DFT results

- monoclinic ordered Ta0.5Nb0.5W0.5Mo1.5 [P21/m, monoclinic]: SevenNet-l3i5 (machine-learned potential) (remark: without LO-TO splitting) highest Γ-point phonon frequency 212 cm^-1
- K5H4F [Immm]: PET-MAD-S 1.6 (machine-learned potential) (remark: without LO-TO splitting) highest Γ-point phonon frequency 768 cm^-1
- monoclinic Ba2PtPd [P21/m, monoclinic]: SG4 (remark: without LO-TO splitting) highest Γ-point phonon frequency 126 cm^-1
- RbFeO6I [P312]: DFT-PBEsol (remark: without LO-TO splitting) highest Γ-point phonon frequency 684 cm^-1
- orthorhombic ordered Mg0.2Hg0.4Zn0.4Te [Imm2, orthorhombic]: SevenNet-0 (machine-learned potential) (remark: without LO-TO splitting) highest Γ-point phonon frequency 260 cm^-1
- SrLaZn2Si2 [P-3m1]: PET-OMat-S (machine-learned potential) (remark: without LO-TO splitting) highest Γ-point phonon frequency 303 cm^-1
- BaPt2AsSb [P21/m]: PET-OMAD-S (machine-learned potential) (remark: without LO-TO splitting) highest Γ-point phonon frequency 193 cm^-1
- monoclinic Sr4RhAg [C2/c, monoclinic]: PET-OMAD-S (machine-learned potential) (remark: without LO-TO splitting) highest Γ-point phonon frequency 141 cm^-1
- tetragonal Fe5AlSi4 [P4/mmm, tetragonal]: MACE-MPA-0 (machine-learned potential) (remark: without LO-TO splitting) highest Γ-point phonon frequency 364 cm^-1
- hexagonal V4C2PS [P-6m2, hexagonal]: PET-OMAD-S (machine-learned potential) (remark: without LO-TO splitting) highest Γ-point phonon frequency 664 cm^-1
- tetragonal Sc4RhGa3 [P4/mmm, tetragonal]: DFT-PBEsol (remark: without LO-TO splitting) highest Γ-point phonon frequency 275 cm^-1
- orthorhombic Sc2CoAs [Amm2, orthorhombic]: PET-OMat-S (machine-learned potential) (remark: without LO-TO splitting) highest Γ-point phonon frequency 253 cm^-1
- monoclinic BaRhPdBi2 [P21/m, monoclinic]: DFT-PBEsol (remark: without LO-TO splitting) highest Γ-point phonon frequency 171 cm^-1
- ZrTiAg [P4/nmm]: DFT-PBEsol (remark: without LO-TO splitting) highest Γ-point phonon frequency 273 cm^-1
- monoclinic PtAg3 [C2/m, monoclinic]: PET-MAD-S 1.6 (machine-learned potential) (remark: without LO-TO splitting) highest Γ-point phonon frequency 175 cm^-1
- cubic CaLaZnIn [F-43m, cubic]: DFT-PBEsol (remark: without LO-TO splitting) highest Γ-point phonon frequency 166 cm^-1
- tetragonal Hf2PdGe2 [P4/mbm, tetragonal]: DFT-PBEsol (remark: without LO-TO splitting) highest Γ-point phonon frequency 277 cm^-1
- tetragonal Mg4TiPt5 [P4/mmm, tetragonal]: DFT-PBEsol (remark: without LO-TO splitting) highest Γ-point phonon frequency 321 cm^-1
- hexagonal La2AgSi3 [P-6m2, hexagonal]: DFT-PBEsol (remark: without LO-TO splitting) highest Γ-point phonon frequency 328 cm^-1
- monoclinic vanadyl molybdate [Cm, monoclinic]: DFT-PBEsol (remark: without LO-TO splitting) highest Γ-point phonon frequency 881 cm^-1
- monoclinic Ba3LaS4 [P2/c, monoclinic]: DFT-PBEsol (remark: without LO-TO splitting) highest Γ-point phonon frequency 236 cm^-1
- tetragonal Fe2Al [I4/mmm, tetragonal]: MEAM (force field) (remark: without LO-TO splitting) highest Γ-point phonon frequency 359 cm^-1
- rhombohedral TiMoC [R3m, rhombohedral]: PET-OMat-S (machine-learned potential) (remark: without LO-TO splitting) highest Γ-point phonon frequency 656 cm^-1
- orthorhombic AgSn2Bi [Cmcm, orthorhombic]: PET-OMat-S (machine-learned potential) (remark: without LO-TO splitting) highest Γ-point phonon frequency 111 cm^-1
- monoclinic Bi2InO4F [C2/m, monoclinic]: SevenNet-l3i5 (machine-learned potential) (remark: without LO-TO splitting) highest Γ-point phonon frequency 489 cm^-1
- orthorhombic YZn2Ge2 [Cmcm, orthorhombic]: DFT-PBEsol (remark: without LO-TO splitting) highest Γ-point phonon frequency 225 cm^-1
- tetragonal BeZnSn2As4 [I-4, tetragonal]: PET-MAD-S 1.6 (machine-learned potential) (remark: without LO-TO splitting) highest Γ-point phonon frequency 498 cm^-1
- monoclinic Sr2Sc2O5 [C2/m, monoclinic]: SevenNet-0 (machine-learned potential) (remark: without LO-TO splitting) highest Γ-point phonon frequency 587 cm^-1
- tetragonal ordered Sc0.25In0.5Al0.25N [I-4, tetragonal]: PET-OMat-S (machine-learned potential) (remark: without LO-TO splitting) highest Γ-point phonon frequency 631 cm^-1
- tetragonal La2AsTe [P4/mmm, tetragonal]: DFT-PBEsol (remark: without LO-TO splitting) highest Γ-point phonon frequency 179 cm^-1
- tetragonal LiRaAgAs2 [I-4m2, tetragonal]: DFT-PBEsol (remark: without LO-TO splitting) highest Γ-point phonon frequency 317 cm^-1
- monoclinic Pd3PtGe2 [C2/c, monoclinic]: SevenNet-0 (machine-learned potential) (remark: without LO-TO splitting) highest Γ-point phonon frequency 236 cm^-1